Simulation summary

TASK predicts that KInS2 (R-3m, #166) (+0.75% biaxial strain in the (0001) plane) has a mh* (harmonic average over directions) of 0.762 m_0.
GGA-PBEsol predicts that BVO4 (I-4, #82) (-0.8% uniaxial strain along [110]) has a CBM effective mass of 2.68 m_0.
r2SCAN+D4 gives eta2-AlCu (C2/m, #12) (+1% biaxial strain in the (001) plane) a N(E) within ~0.2 eV of EF of 0.192 states/eV per atom.
GGA-PBEsol gives SrCaSn2O6 (Fm-3m, #225) a mean atomic volume of 13.1 Å3/atom.